As_2O≡Ga• defect near the interface of Al2O3 on cation-ended In0.5Ga0.5As(001), 0.5 Å into the In0.5Ga0.5As from interface 2, the lower cation-terminated (001) face of In0.5Ga0.5As against Al2O3, total charge 0, reaction: Ga-H → bare Ga + H on a nearby anion / r2SCAN + harmonic transition-state theory (remark: one path at one site in one model; the products have a lower arrangement; only H's modes are counted; no tunnelling; not checked against measurements) / factor by which the reverse reaction is faster with hydrogen than with deuterium at 125 °C 3.9 / factor by which the reverse reaction is faster with hydrogen than with deuterium at 400 °C 2.3